| Formula | Space group | System | Theory | Result |
|---|---|---|---|---|
| ScPdCu3Ni | R3m | +1% biaxial strain in the (0001) plane | DFT-r2SCAN | lattice constant a 4.861 Å; lattice constant c 11.77 Å; density 8.287 g/cc; mean nearest-neighbour (NN) spacing 2.547 Å; minimum first-shell distance around Sc 2.809 Å; longest Sc bond length in the first coordination shell 2.970 Å |
| Ti2FeCo2 | Immm | +2% uniaxial strain along [001] | DFT-PBEsol | lattice constant a 3.827 Å; b-axis length 4.687 Å; lattice constant c 7.163 Å; density 6.964 g/cc; mean nearest-neighbour (NN) spacing 2.327 Å; minimum first-shell distance around Fe 2.278 Å |